compound; system; theory; remark; quadrupole coupling C_Q of ¹⁷O [MHz]
amorphous InGaZnO4 of low density (4.75 g/cm³); O atom (bonded to 1 In and 2 Ga at 1.84 to 2.08 Å), defect-free, quenched sample 6; LAK on r²SCAN geometries; "such values missed their lab check; a learned potential made the glass"; 5.28